Simulation summary

When Sn substituting for Si at the (112)[1-10] symmetric tilt grain boundary in C11b MoSi2 (one solute atom per 0.82 nm²) is calculated with DFT (PBEsol) (remark: not checked against measurements; the solute relaxes over 1 Å off that site), the solute binding energy at the most stable site relative to a substitutional site in bulk MoSi$_{2}$, negative if bound is -0.92 eV.